Calculated properties

When the etch step (*N)2(*NH)GeF + H2O(g) → (*N)2GeF(OH)···*NH2 (H2O adding across the Ge-N back bond (to *NH); Ge in place of the reacting Si atom) on β-Si3N4(0001) with NH2 and NH coverages of 6.0 and 6.0 nm⁻² (1.50 nm² surface cell) is calculated with transition-state theory on HSE06-D3(BJ)//r2SCAN+rVV10 with a CCSD(T) cluster correction (remark: r2SCAN+rVV10 missed its lab check on barriers), the log10 of the rate of crossing the barrier in s⁻¹ (from the gas at 1 Torr, per free site, 25 °C) is -18.1, the log10 of the rate of crossing the barrier in s⁻¹ (from the gas at 1 Torr, per free site, 250 °C) is -9.6, the log10 of the rate of crossing the barrier in s⁻¹ (from the gas at 1 Torr, per free site, 600 °C) is -5.0, the log10 of the rate constant of crossing the barrier in s⁻¹ (from the adsorbed state, 25 °C) is -14.8, the log10 of the rate constant of crossing the barrier in s⁻¹ (from the adsorbed state, 250 °C) is -3.7 and the log10 of the rate constant of crossing the barrier in s⁻¹ (from the adsorbed state, 600 °C) is 2.1. When the etch step (*Si)2(*SiH)Si(OH) + HF(g) → (*Si)(*SiH)SiF(OH) + *SiH (HF breaking the Si-Si back bond) on Si(100)-(2×1):H,OH in which every dimer carries one OH and one H and every OH sits on the same side of the row (1.18 nm² surface cell) is calculated with transition-state theory on ωB97M-V//r2SCAN+rVV10 with a CCSD(T) cluster correction (remark: r2SCAN+rVV10 missed its lab check on barriers), the log10 of the rate of crossing the barrier in s⁻¹ (from the gas at 1 Torr, per free site, 25 °C) is -19.5, the log10 of the rate of crossing the barrier in s⁻¹ (from the gas at 1 Torr, per free site, 250 °C) is -9.8, the log10 of the rate of crossing the barrier in s⁻¹ (from the gas at 1 Torr, per free site, 600 °C) is -4.6, the log10 of the rate constant of crossing the barrier in s⁻¹ (from the adsorbed state, 25 °C) is -19.3, the log10 of the rate constant of crossing the barrier in s⁻¹ (from the adsorbed state, 250 °C) is -5.3 and the log10 of the rate constant of crossing the barrier in s⁻¹ (from the adsorbed state, 600 °C) is 2.1. We ran transition-state theory on RPBE//r2SCAN+rVV10 on the etch step (*O)3Si(OH) + SF4(g) → (*O)3SiF + SF3(OH)(g) (SF4 replacing OH) on amorphous SiO2 with 4.1 OH per nm² (at a site where one Si atom starts bonded to O at 1.59, O at 1.61, O at 1.64, O at 1.65 Å, 1.45 nm² cell) (remark: r2SCAN+rVV10 missed its lab check on barriers; one patch of a glass that a learned potential made; one site of one small amorphous model; the surface is metastable, as it has a lower form) and found that its log10 of the rate of crossing the barrier in s⁻¹ (from the gas at 1 Torr, per free site, 25 °C) is -24.9, its log10 of the rate of crossing the barrier in s⁻¹ (from the gas at 1 Torr, per free site, 250 °C) is -13.9 and its log10 of the rate of crossing the barrier in s⁻¹ (from the gas at 1 Torr, per free site, 600 °C) is -7.8. When the reaction O-SnMe3* + H2O → O-SnMe2(OH)* + CH4 (co-reactant's ligand exchange; following O-H* + SnMe4 → O-SnMe3* + CH4; the grafted Sn is bonded to one O of the surface) on OH-covered a-InGaZnO4 with 6.9 OH nm⁻² (1.16 nm² surface cell) is calculated with transition-state theory on ωB97M-V//r2SCAN+rVV10 (remark: r2SCAN+rVV10 missed its lab check on barriers; a lower path may exist; one patch of a glass that a learned potential made), the log10 of the rate of crossing the barrier in s⁻¹ (from the gas at 1 Torr, per free site, 100 °C) is -11.6, the log10 of the rate of crossing the barrier in s⁻¹ (from the gas at 1 Torr, per free site, 200 °C) is -8.8, the log10 of the rate of crossing the barrier in s⁻¹ (from the gas at 1 Torr, per free site, 300 °C) is -7.0, the log10 of the rate of crossing the barrier in s⁻¹ (from the gas at 1 Torr, per free site, 400 °C) is -5.6, the log10 of the rate constant of crossing the barrier in s⁻¹ (from the adsorbed state, 100 °C) is -10.7 and the log10 of the rate constant of crossing the barrier in s⁻¹ (from the adsorbed state, 200 °C) is -5.8. When the reaction O-Hf(NEtMe)3* + H2O → O-Hf(NEtMe)2(OH)* + HNEtMe (co-reactant's ligand exchange; following O-H* + Hf(NEtMe)4 → O-Hf(NEtMe)3* + HNEtMe; the grafted Hf is bonded to one O and two OH of the surface) on hydroxylated α-Al2O3(0001), with 15.3 bridging OH per nm² (1.37 nm² cell) is calculated with transition-state theory on rev-vdW-DF2//r2SCAN+rVV10 (remark: r2SCAN+rVV10 missed its lab check on barriers), the log10 of the rate of crossing the barrier in s⁻¹ (from the gas at 1 Torr, per free site, 100 °C) is 0.2, the log10 of the rate of crossing the barrier in s⁻¹ (from the gas at 1 Torr, per free site, 200 °C) is 0.7, the log10 of the rate of crossing the barrier in s⁻¹ (from the gas at 1 Torr, per free site, 300 °C) is 1.1, the log10 of the rate of crossing the barrier in s⁻¹ (from the gas at 1 Torr, per free site, 400 °C) is 1.4, the log10 of the rate constant of crossing the barrier in s⁻¹ (from the adsorbed state, 100 °C) is 2.8 and the log10 of the rate constant of crossing the barrier in s⁻¹ (from the adsorbed state, 200 °C) is 4.9. When the etch step *NH + HF(g) → F (on 1 Al) + *NH-H (HF splitting its H-F bond) on AlN(10-10) with each surface Al terminated by one F and each surface N by one H (0.93 nm² surface cell) is calculated with transition-state theory on HSE06-D3(BJ)//r2SCAN+rVV10 (remark: not checked against measurements), the log10 of the rate of crossing the barrier in s⁻¹ (from the gas at 1 Torr, per free site, 25 °C) is -20.1, the log10 of the rate of crossing the barrier in s⁻¹ (from the gas at 1 Torr, per free site, 250 °C) is -10.5, the log10 of the rate of crossing the barrier in s⁻¹ (from the gas at 1 Torr, per free site, 600 °C) is -5.4, the log10 of the rate constant of crossing the barrier in s⁻¹ (from the adsorbed state, 25 °C) is -17.7, the log10 of the rate constant of crossing the barrier in s⁻¹ (from the adsorbed state, 250 °C) is -5.1 and the log10 of the rate constant of crossing the barrier in s⁻¹ (from the adsorbed state, 600 °C) is 1.5. When the reaction Si2H6(g) → SiH3* + SiH3* (dissociative adsorption) at the two atoms of one dimer (bare Si and bare Si) on H-terminated Si0.5Ge0.5(001)-(2×1) apart from the reaction site, pseudomorphically strained to Si (−2.0%) (2.36 nm² surface cell) is calculated with transition-state theory on ωB97M-V//r2SCAN+rVV10 (remark: r2SCAN+rVV10 missed its lab check on barriers; a lower path may exist; one random arrangement of the alloy), the log10 of the rate of crossing the barrier in s⁻¹ (from the gas at 1 Torr, per free site, 400 °C) is -0.3, the log10 of the rate of crossing the barrier in s⁻¹ (from the gas at 1 Torr, per free site, 600 °C) is 0.2, the log10 of the rate of crossing the barrier in s⁻¹ (from the gas at 1 Torr, per free site, 800 °C) is 0.5, the log10 of the rate of crossing the barrier in s⁻¹ (from the gas at 1 Torr, per free site, 1000 °C) is 0.8, the log10 of the rate constant of crossing the barrier in s⁻¹ (from the adsorbed state, 400 °C) is 6.7 and the log10 of the rate constant of crossing the barrier in s⁻¹ (from the adsorbed state, 600 °C) is 7.9. When the etch step (*Ge)3GeH + CF2(g) → (*Ge)2GeH-CF2-*Ge (CF2 inserting into the Ge-Ge back bond) on Ge(111), with one H on each top Ge atom (1.25 nm² cell) is calculated with transition-state theory on RPBE//r2SCAN+rVV10 (remark: r2SCAN+rVV10 missed its lab check on barriers), the log10 of the rate of crossing the barrier in s⁻¹ (from the gas at 1 Torr, per free site, 25 °C) is -16.1, the log10 of the rate of crossing the barrier in s⁻¹ (from the gas at 1 Torr, per free site, 250 °C) is -8.7 and the log10 of the rate of crossing the barrier in s⁻¹ (from the gas at 1 Torr, per free site, 600 °C) is -4.5. When the reaction GaCH3(g) + H* → GaH(CH3)* (insertion in a surface bond) at a surface N atom on hydrogen-covered GaN(000-1) (0.75 ML H coverage, 1.05 nm² surface cell) is calculated with transition-state theory on r2SCAN+rVV10 (remark: not checked against measurements), the log10 of the rate of crossing the barrier in s⁻¹ (from the gas at 1 Torr, per free site, 700 °C) is 3.7, the log10 of the rate of crossing the barrier in s⁻¹ (from the gas at 1 Torr, per free site, 900 °C) is 3.5, the log10 of the rate of crossing the barrier in s⁻¹ (from the gas at 1 Torr, per free site, 1100 °C) is 3.4, the log10 of the rate constant of crossing the barrier in s⁻¹ (from the adsorbed state, 700 °C) is 8.0, the log10 of the rate constant of crossing the barrier in s⁻¹ (from the adsorbed state, 900 °C) is 8.9 and the log10 of the rate constant of crossing the barrier in s⁻¹ (from the adsorbed state, 1100 °C) is 9.5. When the reaction O-H* + MoO2Cl2 → O-MoO2Cl* + HCl (first ligand exchange) on 4H-SiC(0001), with one OH on each top Si atom (0.98 nm² cell) is calculated with transition-state theory on HSE06-D3(BJ)//r2SCAN+rVV10 (remark: r2SCAN+rVV10 missed its lab check on barriers; a higher saddle may lie on the way; on the hexagonally stacked one of this polytype's two terraces), the log10 of the rate of crossing the barrier in s⁻¹ (from the gas at 1 Torr, per free site, 100 °C) is -2.7, the log10 of the rate of crossing the barrier in s⁻¹ (from the gas at 1 Torr, per free site, 200 °C) is -2.3, the log10 of the rate of crossing the barrier in s⁻¹ (from the gas at 1 Torr, per free site, 300 °C) is -2.1, the log10 of the rate of crossing the barrier in s⁻¹ (from the gas at 1 Torr, per free site, 400 °C) is -1.9, the log10 of the rate constant of crossing the barrier in s⁻¹ (from the adsorbed state, 100 °C) is 2.8 and the log10 of the rate constant of crossing the barrier in s⁻¹ (from the adsorbed state, 200 °C) is 4.5. When the reaction GeH4(g) → GeH3* + H* (dissociative adsorption) at the two atoms of one dimer (bare Si and bare Si) on clean silicon (001) 2×1 surface with one arsenic atom just beneath the site (2.36 nm² surface cell) is calculated with transition-state theory on RPBE//r2SCAN+rVV10 (remark: r2SCAN+rVV10 missed its lab check on barriers; its electronic state is in doubt), the log10 of the rate of crossing the barrier in s⁻¹ (from the gas at 1 Torr, per free site, 400 °C) is -0.7, the log10 of the rate of crossing the barrier in s⁻¹ (from the gas at 1 Torr, per free site, 600 °C) is 0.2, the log10 of the rate of crossing the barrier in s⁻¹ (from the gas at 1 Torr, per free site, 800 °C) is 0.7 and the log10 of the rate of crossing the barrier in s⁻¹ (from the gas at 1 Torr, per free site, 1000 °C) is 1.2. We ran transition-state theory on ωB97M-V//r2SCAN+rVV10 on the ligand transfer F* + BCl3 → Cl* + BFCl2, which hands Cl to a top Hf atom (originally bonded to 5 F and 1 O) on am-HfO2 with 6.7 F per nm² of surface (1.19 nm² surface cell) (remark: r2SCAN+rVV10 missed its lab check on barriers; a higher saddle may lie on the way; a lower path may exist; much of the barrier may be the way back from a partly reacted state; one patch of a glass that a learned potential made; the barrier may be largely the molecule's release from another site; the surface is metastable, as it has a lower form) and found that its log10 of the rate of crossing the barrier in s⁻¹ (from the gas at 1 Torr, per free site, 250 °C) is 2.4, its log10 of the rate of crossing the barrier in s⁻¹ (from the gas at 1 Torr, per free site, 350 °C) is 2.3, its log10 of the rate constant of crossing the barrier in s⁻¹ (from the adsorbed state, 150 °C) is -0.3, its log10 of the rate constant of crossing the barrier in s⁻¹ (from the adsorbed state, 250 °C) is 2.5 and its log10 of the rate constant of crossing the barrier in s⁻¹ (from the adsorbed state, 350 °C) is 4.3.